Crystal & Symmetry & Functional & Hole effective mass m$_{h}$* harmonically averaged over directions [m_0] \\
\hline
Ti$_{2}$SnPb$_{3}$O$_{9}$ & P4mm & GGA-PBE & 0.709 \\